At the r2SCAN+U level, cubic Mn$_{3}$NF$_{3}$ (space group Pm-3m, no. 221) shows a mass density of 4.53 g/cc and an energy above the convex hull of competing phases of 63 meV atom⁻¹.

At the GGA-PBEsol level, tetragonal WAl (space group P4/nmm, no. 129) shows an average volume per atom of 15.2 Å³/atom.